crystal, symmetry, method, bulk modulus K [GPa], observed
SnHf2, No. 194, r²SCAN, 121, -
Cu3Sr2O4Cl2, No. 139, r²SCAN, 64, -
SnIn2HgAu2, No. 115, r²SCAN, 68, -
GeSb4S4, P-3m1, r2SCAN+rVV10, 33, -
BeHg3Se4, No. 121, r²SCAN, 56, -
InHf4C3, No. 194, r²SCAN, 174, -
Sr2PtGa, R3m, r²SCAN, 25, -
TaNbB, Cmcm, r2SCAN+rVV10, 242, -
Rb2DyP5O15, Cc, r²SCAN, 63, -
Ni12Y2P7, No. 174, r2SCAN+rVV10, 191, -
Co5Ta, No. 65, r2SCAN+rVV10, 236, -
chalcopyrite CuAlSe2, I-42d, r2SCAN+rVV10, 75, bulk modulus 84 GPa (chalcopyrite)
CdSc2O2, I4/mmm, r²SCAN, 93, -
Ti3Pb2O8, No. 12, r²SCAN, 76, -
BeGeAsP, No. 9, r²SCAN, 84, -
AuRhTa6, No. 200, r²SCAN, 227, -
magnesium manganese silicate olivine, -, r2SCAN+U, 129, -
La3PbN, Pm-3m, r2SCAN+rVV10, 75, -
Tl2Ni3F8, C2/m, r2SCAN+U, 37, -
Ti4BN2, No. 63, r²SCAN, 229, -
Cu4HfTe4, I-42m, r²SCAN, 55, -
In5P3S3, No. 8, r²SCAN, 42, -
TiSnSi, C2/c, PBEsol, 116, -
TaZn3, Pm-3m, r²SCAN, 146, -